When an YMn2PN(1 0 0) slab in Cmcm, #63 (5.4 Å thick film) is calculated with SOGGA (remark: doubtful: the cells may be in different spin or electronic states, so their differences needn't come from the stated change), the magnetization M is 0.78 μB per atom.
We ran DFT (PBEsol) on TaNb2Mn3 in P4/mmm, #123 and found that its mean atomic volume is 13.9 Å^3/atom.
When the (100) surface of FrAuI2Cl in I4/mmm (16.2 Å film) is calculated with HISS, the electron affinity χ is 4.83 eV.
We ran DFT-LDA on an Al3PAs2(0 1 0) slab in Cmc2_1, #36 (10.3 Å thick film) (remark: doubtful: it includes the strain energy of another functional's geometry) and found that its γ_surf is 0.90 J m⁻².